DFT results

Formula  Space group  System  experimental value  Method  Remark  Result
BaAg₄Sb₂  R-3m  -  -  PBEsol  -  formation enthalpy -0.34 eV per atom
InGaB₂As₄  Amm2  -  -  PBEsol  -  volumetric mass density 5.543 g cm⁻³; average nearest-neighbor distance 2.230 Å; unit-cell parameter a 3.688 Å; cell parameter along the b axis 7.400 Å; cell parameter along the c axis 11.11 Å; average distance from the As site to its first coordination shell 2.218 Å
CsHS₃  P2₁  -  -  r2SCAN  without LO-TO splitting  highest-frequency Γ mode without LO–TO splitting 1999 cm-1
KAlS₂  P-4m2  -  -  HSE06  -  formation enthalpy -1.24 eV per atom
zinc silicon nitride  R3m  -  -  TASK  -  calculated electronic band gap 1.81 eV
Mn₂OsSn  F-43m  lattice parameters set to Mn₂FeSn values  -  HSE06  -  density of electronic states g(E) within roughly 0.2 eV on either side of the Fermi level 0.271 states/eV per atom; spin polarization P close to the Fermi level 45.11 %; largest single-site spin moment (m_max) 4.333 Bohr magnetons
BaAuSn₃  I4mm  -  -  PBEsol  -  electron-phonon resistivity at 300 K 19.9 μΩ·cm
YTiSi  P4/nmm  -  -  PBEsol  -  formation enthalpy -0.72 eV per atom
AuAg2In  I-4m2  -  -  r2SCAN  -  electron-phonon resistivity at 300 K 6.4 μΩ·cm
V₃Mo₅  Im-3m  -  -  PET-OMat-S (machine-learned potential)  -  longitudinal wave velocity of the polycrystalline aggregate 6.053 km/s; polycrystalline shear wave velocity 2.845 km/s; Debye temperature from elastic constants 388.0 K
Al₃BP₃Sb  P3m1  2 GPa  -  LDA  -  V/N 19.2 A^3/atom
InAl₄PAs₄  Cm  -  -  GFN1-xTB (tight binding)  -  V/N 22.3 A^3/atom
ruthenium monosilicide  Pnma  -  -  r2SCAN  -  electron-phonon coupling strength λ 0.388; mean free path of electrons at 300 K 4.142 nm
Ga₂PAs  C2/m  -  GaP0.5As0.5 (alloy, F-43m): smallest direct gap 2.04 eV (polycrystal, 1e+17 carriers per cm³, 300 K, electroreflectance)  HSE06  -  calculated minimum direct band gap 1.349 eV
Cs2HgTe2  I4/mmm  -  -  MACE-MPA-0 (machine-learned potential)  doubtful: it relaxed to a cell whose proportions differ from the given one's by over 8%  elastic stiffness c44 2.85 GPa; VRH Poisson's ratio 0.277; longitudinal wave velocity of the polycrystalline aggregate 1.876 km/s; polycrystalline shear wave velocity 1.041 km/s; Debye temperature from elastic constants 87.69 K
CsRbGe₂F₆  Pm  -  -  DD-r²SCANH  -  calculated minimum direct band gap 6.857 eV
BaHfP2O8  C2/m  +0.75% uniaxial strain along [001]  -  HSE06+BSE  -  ground-state direct-exciton binding energy 1.365 eV; lowest optically allowed excitonic transition energy 5.684 eV; n at 589 nm including e–h interaction 1.776
PdPtAuCu2  Cm  -  -  BEEF-vdW  -  V/N 15.1 A^3/atom
RuTiAl  I4mm  +6.75% shear strain between [110] and [001]  -  HSE12  -  density of electronic states g(E) within roughly 0.2 eV on either side of the Fermi level 0.112 states/eV per atom; spin polarization P close to the Fermi level 99.27 %; largest single-site spin moment (m_max) 0.690 Bohr magnetons
B₃GaSb₄  P3m1  -  -  r2SCAN  -  formation enthalpy 0.31 eV per atom
YScPdCu  F-43m  -  -  HSE06  -  V/N 19.6 A^3/atom
scandium tantalate  I-4m2  -0.75% uniaxial strain parallel to [001]  -  PET-OMAD-S (machine-learned potential)  without LO-TO splitting  highest-frequency Γ mode without LO–TO splitting 669 cm-1
BaPtZn  P6₃/mmc  +1% uniaxial strain parallel to [11-20]  -  r²SCAN+D3(BJ)  -  V/N 25.6 A^3/atom
InAl3As2Sb2  R3m  at 1.5 GPa  -  revTPSS  -  calculated minimum direct band gap 0.683 eV
Cd₂Hg₂SSe₃  Pm  -  -  r²SCAN+rVV10  -  ΔE_mix vs. Pm Cd₄SSe₃ and Pm Hg₄SSe₃ 4.803 meV/atom
MgLaNi₂P₂  P-3m1  -  -  r²SCAN+rVV10  -  V/N 15.8 A^3/atom
HfNiCuIn  F-43m  -  -  HSE06  doubtful: it includes the strain energy of another functional's geometry  formation enthalpy -0.36 eV per atom
NiAs-type cobalt(II) sulfide  -  -  -  r2SCAN  -  density of electronic states g(E) within roughly 0.4 eV on either side of the Fermi level 0.602 states/eV per atom; largest normal-mode wavenumber at the simulation cell's Brillouin-zone center 396.1 cm-1
TaPt₂SSe₅  P3m1  -0.8% equibiaxial strain in (0001)  -  r²SCAN+D3(BJ)  without LO-TO splitting  highest-frequency Γ mode without LO–TO splitting 330 cm-1
HfZrTa₂Ge₂  I4mm  +1% uniaxial strain parallel to [110]  -  HSE06  -  calculated electronic band gap 0.00 eV
Ta2Nb4Mo3W3  Cm  -  -  TM  -  calculated electronic band gap 0.00 eV
Ti₆In₂N  Fm-3m  -  -  r2SCAN  -  V/N 16.1 A^3/atom